According to G₀W₀@HSE06 (with r²SCAN's spin-orbit coupling added), HgAsO3 (P-31m) (start: HSE06) has a least direct gap by G0W0 from HSE06 with spin-orbit coupling of 3.98 eV and an excess of the least direct gap over the band gap by G0W0 from HSE06 with spin-orbit coupling of 0.23 eV.